{"formula": "C14H10N2O4PtS4", "sg": "P-1", "xc": "r²SCAN+rVV10", "formation energy [eV per atom]": -0.23}
{"formula": "GdNiAl2", "sg": "#63", "xc": "r2SCAN", "remark": "metallic, and in good metals electrons carry most of the heat", "bulk over shear modulus": 1.72, "longitudinal sound speed [km/s]": 5.11, "transverse sound speed [km/s]": 2.93, "mean sound speed [km/s]": 3.25, "Debye temperature [K]": 369, "minimum lattice thermal conductivity [W/(m K)]": 0.89}
{"formula": "Sc2PdGe2", "sg": "#127", "xc": "r2SCAN", "permittivity at 633 nm (ε1)": 6.5, "permittivity at 633 nm (ε2)": 17}
{"formula": "Mg4HfPt15", "sg": "#123", "xc": "r2SCAN", "absorption of a small sphere in water (400 to 700 nm) [μm²/μm³]": 12, "absorption of a small sphere in water (700 to 1350 nm) [μm²/μm³]": 4.7}
{"formula": "La2CoAgC", "sg": "#123", "xc": "r2SCAN", "interband ε2 (3 eV)": 8.6, "interband ε2 (5 eV)": 5.7}
{"formula": "Ca2RhGa12", "sg": "#123", "xc": "r2SCAN", "resistivity times mean free path along worst axis [×10⁻¹⁶ Ω m²]": 58.8}
{"formula": "C14H28CuN2O12S2", "sg": "#2", "xc": "r²SCAN+rVV10", "volume [Å³ per atom]": 9.1}
{"formula": "Ni2CrV3(PO4)6", "sg": "#1", "xc": "r²SCAN+U", "elastic constant (C44) [GPa]": 65.6, "elastic constant (C55) [GPa]": 60.1, "elastic constant (C66) [GPa]": 66.4, "elastic constant (C14) [GPa]": 4.6, "elastic constant (C15) [GPa]": 1.0, "elastic constant (C16) [GPa]": -5.0}
{"formula": "Pt2GaSi2", "sg": "P63/mmc", "xc": "r2SCAN", "field gradient Vzz (Ga) [×10²¹ V/m²]": 5.93, "field gradient's asymmetry (Ga)": 0.00, "quadrupole coupling size (Ga) [MHz]": 24.5, "highest NQR line (Ga) [MHz]": 12.3, "field gradient Vzz (Si) [×10²¹ V/m²]": -0.92, "field gradient's asymmetry (Si)": 0.00}
{"formula": "ErZnSn2", "sg": "#129", "xc": "r2SCAN", "electrons per atom (filled shells, Er 5d)": 2.5, "band centre from the Fermi level (filled shells, Er 5d) [eV]": -2.45, "electrons per atom (filled shells, Zn 3d)": 10, "band centre from the Fermi level (filled shells, Zn 3d) [eV]": -7.79, "electrons per atom (filled shells, Sn 5s)": 1.5, "band centre from the Fermi level (filled shells, Sn 5s) [eV]": -7.42}
{"formula": "BaSn3S4", "sg": "#6", "xc": "r²SCAN+rVV10", "bulk over shear modulus": 1.74, "longitudinal sound speed [km/s]": 3.77, "transverse sound speed [km/s]": 2.15, "mean sound speed [km/s]": 2.39, "Debye temperature [K]": 239, "minimum lattice thermal conductivity [W/(m K)]": 0.51}
{"formula": "CsVH2Cl8", "sg": "#12", "xc": "r²SCAN+rVV10", "mean electron effective mass [electron masses]": 4.30}
{"formula": "C12H17KO", "sg": "#4", "xc": "r²SCAN+rVV10", "mean Bader charge (K) [e]": 0.86, "mean Bader charge (H) [e]": 0.01, "mean Bader charge (C) [e]": 0.03, "mean Bader charge (O) [e]": -1.30}
{"formula": "Ga2SbOCl7", "sg": "#11", "xc": "r²SCAN+rVV10", "electrons per atom (filled shells, Ga 4s)": 0.8, "band centre from the valence band top (filled shells, Ga 4s) [eV]": -7.27, "electrons per atom (filled shells, Ga 4p)": 0.8, "band centre from the valence band top (filled shells, Ga 4p) [eV]": -2.75, "electrons per atom (filled shells, Sb 5s)": 1.8, "band centre from the valence band top (filled shells, Sb 5s) [eV]": -6.30}
{"formula": "KNaZnTe2", "sg": "#15", "xc": "r²SCAN+rVV10", "quadrupole coupling size (Na) [MHz]": 0.811, "highest NQR line (Na) [MHz]": 0.426, "field gradient Vzz (Zn) [×10²¹ V/m²]": -2.17, "field gradient's asymmetry (Zn)": 0.51, "quadrupole coupling size (Zn) [MHz]": 6.40, "highest NQR line (Zn) [MHz]": 1.84}
{"formula": "Cs2CdFe3F12", "sg": "#12", "xc": "r²SCAN+U", "net magnetic moment [μB per atom]": 0.22}
{"formula": "Hf2Ta2Ru", "sg": "#139", "xc": "r2SCAN", "states at the Fermi level [per eV per atom]": 1.05}
{"formula": "WOCl4", "sg": "I4", "xc": "r²SCAN+rVV10", "elastic constant (C11) [GPa]": 18.4, "elastic constant (C12) [GPa]": 9.9, "elastic constant (C13) [GPa]": 8.2, "elastic constant (C33) [GPa]": 76.0, "elastic constant (C44) [GPa]": 11.1, "elastic constant (C66) [GPa]": 14.4}
{"formula": "MgHfTi", "sg": "#129", "xc": "r2SCAN", "states at the Fermi level [per eV per atom]": 0.67}
{"formula": "TiNb2S6", "sg": "#12", "xc": "r²SCAN+rVV10", "remark": "metallic, and in good metals electrons carry most of the heat", "bulk over shear modulus": 1.40, "longitudinal sound speed [km/s]": 4.74, "transverse sound speed [km/s]": 2.86, "mean sound speed [km/s]": 3.17, "Debye temperature [K]": 351, "minimum lattice thermal conductivity [W/(m K)]": 0.81}
{"formula": "C5H5N3O4", "sg": "#14", "xc": "r²SCAN+rVV10", "electron density of states mass [m_e]": 16, "effective density of conduction states at 300 K [per cm³]": 1.6e+21, "distance to the next conduction band [eV]": 0.00, "hole mass [m_e]": 7.5, "hole density of states mass [m_e]": 6.0, "effective density of valence states at 300 K [per cm³]": 3.7e+20}
{"formula": "(O2)BiF6", "sg": "#2", "xc": "r²SCAN+rVV10", "volume [Å³ per atom]": 13.5}
{"formula": "ScZrIn2", "sg": "#65", "xc": "r2SCAN", "states at the Fermi level per eV per atom of its element (Sc 3d)": 0.61, "states at the Fermi level per eV per atom of its element (Zr 4d)": 0.90, "states at the Fermi level per eV per atom of its element (In 5s)": 0.023, "states at the Fermi level per eV per atom of its element (In 5p)": 0.17}
{"formula": "NbSn5", "sg": "#51", "xc": "r2SCAN", "electrons per atom (filled shells, Nb 4d)": 4.6, "band centre from the Fermi level (filled shells, Nb 4d) [eV]": -1.88, "electrons per atom (filled shells, Sn 5s)": 1.5, "band centre from the Fermi level (filled shells, Sn 5s) [eV]": -6.91, "electrons per atom (filled shells, Sn 5p)": 2.4, "band centre from the Fermi level (filled shells, Sn 5p) [eV]": -3.06}
{"formula": "Rh2ZnAl", "sg": "#123", "xc": "r2SCAN", "colour CIELAB (L*)": 75, "colour CIELAB (a*)": 1, "colour CIELAB (b*)": -1, "colour CIELAB (C*)": 1}
{"formula": "La3Co4P4", "sg": "#71", "xc": "r2SCAN", "density [g/cm³]": 6.85}
{"formula": "K2GaTiCl6", "sg": "#2", "xc": "r²SCAN+U+rVV10", "computed least direct gap [eV]": 1.85}
{"formula": "Mg4PdPt2", "sg": "#166", "xc": "r2SCAN", "resistivity times mean free path along worst axis [×10⁻¹⁶ Ω m²]": 16.5}
{"formula": "CsLi2(NH2)3", "sg": "Cmcm", "xc": "r²SCAN+rVV10", "field gradient Vzz (Cs) [×10²¹ V/m²]": -1.40, "field gradient's asymmetry (Cs)": 0.28, "quadrupole coupling size (Cs) [MHz]": 0.116, "highest NQR line (Cs) [MHz]": 0.025, "field gradient Vzz (Li) [×10²¹ V/m²]": 0.21, "field gradient's asymmetry (Li)": 0.44}
{"formula": "Fr3Rb2AtO6", "sg": "#12", "xc": "r2SCAN", "mean electron effective mass [electron masses]": 0.52}
{"formula": "BaCaP4O12", "sg": "#14", "xc": "r2SCAN", "mean electron effective mass [electron masses]": 0.54}
{"formula": "Ca2Au5Ga3", "sg": "#36", "xc": "r2SCAN", "electrons per atom (filled shells, Au 5d)": 9.7, "band centre from the Fermi level (filled shells, Au 5d) [eV]": -4.88, "electrons per atom (filled shells, Ga 4s)": 1.5, "band centre from the Fermi level (filled shells, Ga 4s) [eV]": -6.43, "electrons per atom (filled shells, Ga 4p)": 2.6, "band centre from the Fermi level (filled shells, Ga 4p) [eV]": -3.28}